Calculated properties

Cd2ZnS3 [Cm], neutral Zn vacancy (site 2 of 2), 36-atom cell, from the pure elements; BEEF-vdW; defect formation energy 4.09 eV